bare Mo(110), reaction InCp → C5H4In* + H* (by C-H scission; InCp = (cyclopentadienyl)indium) at a full inhibitor layer of aniline (bound by aniline → C6H6N* + ½ H2; 2.6 per nm²), 1.54 nm² cell | optB88-vdW//r2SCAN+rVV10 (remark: not checked against measurements; the inhibitors move aside, over an unknown barrier) | energy change of reaction from isolated reactants to adsorbed products: -0.28 eV
clean platinum (111) surface, reaction Ru(dmpd)2 → Ru(dmpd)* + dmpd* (Ru(dmpd)2 = bis(2,4-dimethylpentadienyl)ruthenium), A = 1.07 nm² per cell | optB88-vdW//r2SCAN+rVV10 (remark: not checked against measurements; its electronic state is in doubt) | energy change of reaction from isolated reactants to adsorbed products: -3.15 eV
bare TiN(100), reaction [C2H5S2]* + Ru(tmm)(CO)3 → [C2H5S2]Ru(tmm)(CO)2* + CO (Ru(tmm)(CO)3 = tricarbonyl(trimethylenemethane)ruthenium) at a full inhibitor layer of 1,2-ethanedithiol (bound by ethanedithiol → C2H5S2* + ½ H2; 3.4 per nm²), 1.78 nm² cell | r2SCAN+rVV10 (remark: not checked against measurements; the reference layer relaxed to a lower form) | energy change of reaction from isolated reactants to adsorbed products: 0.49 eV | net reaction energy with reactants and products at infinite separation: 0.59 eV
2×1 reconstruction of Si(100) with one OH and one H coadsorbed on each dimer and OH at the same end of every dimer in a row, reaction O-H* + RuCp2 → O-Ru(C5H5)* + CpH (RuCp2 = bis(cyclopentadienyl)ruthenium), A = 1.18 nm² per cell | optB88-vdW//r2SCAN+rVV10 (remark: not checked against measurements) | energy change of reaction from isolated reactants to adsorbed products: 0.23 eV | net reaction energy with reactants and products at infinite separation: 1.85 eV | ΔE, separated reactants → separated products, annealed surface: 1.48 eV | by-product desorption energy: 1.62 eV
non-crystalline Al2O3 with 7.2 surface OH groups per square nanometer, reaction O-H* + WOCl4 → O-WOCl3* + HCl at a full inhibitor layer of aniline (bound by aniline + OH* → C6H6N* + H2O; 4.5 per nm²), less one molecule per cell,, A = 1.11 nm² per cell | rev-vdW-DF2//r2SCAN+rVV10 (remark: not checked against measurements; one patch of a glass that a learned potential made; the slab has a lower form) | net reaction energy with reactants and products at infinite separation: 1.03 eV
methylated a-SiO2 (SiOCH model) with 2.8 Si-CH3 and 1.4 OH per nm², reaction O-H* + Ir(MeCp)(chd) → O-Ir(MeCp)(chd·H)* (Ir(MeCp)(chd) = (1,3-cyclohexadiene)(methylcyclopentadienyl)iridium), A = 1.45 nm² per cell | ωB97M-V//r2SCAN+rVV10 (remark: not checked against measurements; one patch of a glass that a learned potential made; the slab may have a lower form) | energy change of reaction from isolated reactants to adsorbed products: -0.57 eV
clean ruthenium (0001) surface, reaction C4H11OSi* + H2 → SiMe3(OMe) + H* at a full inhibitor layer of methoxytrimethylsilane (bound by SiMe3(OMe) → SiC4H11O* + ½ H2; 2.5 per nm²), A = 1.57 nm² per cell | r2SCAN+rVV10 (remark: this method missed its lab check on layers' densities and losses; some of the layer's molecules broke further as it was packed) | energy change of reaction from isolated reactants to adsorbed products: -0.64 eV | net reaction energy with reactants and products at infinite separation: 0.18 eV | by-product desorption energy: 0.82 eV
bare cubic-phase TaN(100) with a distortion, reaction Hacac → acac* + H* (by O-H scission, with the H going to the surface's N; Hacac = acetylacetone (enol)), A = 1.54 nm² per cell | RPBE//r2SCAN+rVV10 (remark: not checked against measurements; a structure isn't fully relaxed; its electronic state is in doubt; the ideal slab's distortion is peculiar to this cell) | energy change of reaction from isolated reactants to adsorbed products: -1.30 eV
amorphous HfO2 with 6.7 OH per nm², carrying the product of Mo(cht)(CO)3 → Mo(cht)(CO)2* + CO, reaction Mo(cht)(CO)2* + H2 → MoH(CO)2(cht·H)*, 1.19 nm² cell | HSE06-D3(BJ)//r2SCAN+rVV10 (remark: not checked against measurements; one patch of a glass that a learned potential made; the precursor's own reaction is doubtful; the reference surface relaxed to a lower form; the surface rearranged as it relaxed) | ΔE_rxn (separated reactants → adsorbed products, surface annealed): 0.14 eV
clean tungsten (110) surface, reaction MoO2Br2 → MoO2Br* + Br* at a full inhibitor layer of (dimethylamino)trimethylsilane (bound by SiMe3(NMe2) → SiC5H14N* + ½ H2; 2.0 per nm²), A = 1.48 nm² per cell | optB88-vdW//r2SCAN+rVV10 (remark: not checked against measurements) | energy change of reaction from isolated reactants to adsorbed products: -3.71 eV
clean copper (110) surface, reaction C4H9S* → C4H9* + S* at a full inhibitor layer of butanethiol (bound by BuSH → C4H9S* + ½ H2; 5.6 per nm²), A = 1.08 nm² per cell | r2SCAN+rVV10 (remark: this method missed its lab check on layers' densities and losses; a surface atom is also pulled from its site; other bonds change too; the products may lie far above their lowest places) | heat of reaction at the DFT energy level (ΔE), to adsorbed products: 0.27 eV
Si0.5Ge0.5(100)-(2×1), with one Cl on each dimer atom, reaction PH2(tBu) → PH(tBu)* + H* (PH2(tBu) = (tert-butyl)phosphine), 1.22 nm² cell | optB88-vdW//r2SCAN+rVV10 (remark: not checked against measurements; one random arrangement of the alloy) | energy change of reaction from isolated reactants to adsorbed products: 0.15 eV
disordered RuO2 on Ru(0001) with an OH density of 3.8 nm⁻² (ruthenium native-oxide model), reaction HfCl4 → HfCl3* + Cl* at a full inhibitor layer of pyridine (bound by pyridine → pyridine*; 1.9 per nm²), A = 1.57 nm² per cell | r2SCAN+rVV10 (remark: not checked against measurements; one patch of a glass that a learned potential made; the reference layer relaxed to a lower form) | energy change of reaction from isolated reactants to adsorbed products: -3.13 eV
hydroxylated monoclinic ZrO2(-111), with 4.5 bridging OH per nm², carrying the product of O-H* + Ru(cymene)(chd) → O-Ru(cymene)(chd·H)*, reaction Ru(cymene)(chd·H)* + H2 → Ru(chd·H)(H2)* + cymene (with the co-reactant's H-H bond parted), A = 1.33 nm² per cell | ωB97M-V//r2SCAN+rVV10 (remark: not checked against measurements) | net reaction energy with reactants and products at infinite separation: 2.00 eV
H-capped germanium (100)-(2×1) surface, one H on each atom of the dimers, reaction B2H6 → B2H5* + H* (with further changes of bonds), A = 1.28 nm² per cell | HSE06-D3(BJ)//r2SCAN+rVV10 (remark: not checked against measurements; other bonds change too) | energy change of reaction from isolated reactants to adsorbed products: 1.61 eV
a-MoO3 surface (4.1 OH nm⁻²) representing the native oxide of molybdenum, reaction O-H* + Ru(EtCp)2 → O-Ru(EtCp)* + EtCpH (Ru(EtCp)2 = bis(ethylcyclopentadienyl)ruthenium) at a full inhibitor layer of aniline (bound by aniline + OH* → C6H6N* + H2O; 2.7 per nm²), less one molecule per cell,, A = 1.46 nm² per cell | r2SCAN+rVV10 (remark: not checked against measurements; one patch of a glass that a learned potential made) | net reaction energy with reactants and products at infinite separation: 1.24 eV
clean NiAl (110) facet, reaction MoCl5 → MoCl4* + Cl* at a full inhibitor layer of butanethiol (bound by BuSH → C4H9S* + ½ H2; 6.5 per nm²), A = 0.92 nm² per cell | optB88-vdW//r2SCAN+rVV10 (remark: not checked against measurements; a surface atom is drawn up, over an unknown barrier; the inhibitors move aside, over an unknown barrier) | energy change of reaction from isolated reactants to adsorbed products: 0.17 eV
amorphous WO3 with 4.1 OH/nm² (model of the native oxide on W), reaction MoCl5 → MoCl4* + Cl* at a full inhibitor layer of trimethoxy(propyl)silane (bound by Si(nPr)(OMe)3 + H* → SiC5H13O2* + CH4O; 2.0 per nm²), less one molecule per cell,, A = 1.46 nm² per cell | HSE06-D3(BJ)//r2SCAN+rVV10 (remark: not checked against measurements; in the adsorbed product the ligand only bridges to the surface; one patch of a glass that a learned potential made) | energy change of reaction from isolated reactants to adsorbed products: -0.87 eV